DFT results

Task: estimate the PBE0-D3(BJ)//ωB97X-D3(BJ) result for gaseous MoO(NMe2)2 (name: bis(dimethylamido)oxomolybdenum).
Answer: ΔE(singlet → triplet) excluding zero-point energy 0.07 eV

Q: What does B2GP-PLYP-D3(BJ)//ωB97X-D3(BJ) give for gaseous Zr(NEtMe)3⁻ (singlet, anion of: tris(ethylmethylamido)zirconium) (remark: more diffuse functions might bind the anion more)?
A: The ΔE(singlet → triplet) excluding zero-point energy is 0.54 eV.